Computed values

the bands' velocities (r²SCAN, with PBEsol's spin-orbit correction) gives Au4 Mg3 Ta3 (P4/mmm) (spin-orbit: if heavy) an ωp (r2SCAN + SOC correction, if any) of 4.84 eV.

DFT-r2SCAN predicts that Al4 Ge1 (R-3m) has a compression modulus of 84 GPa.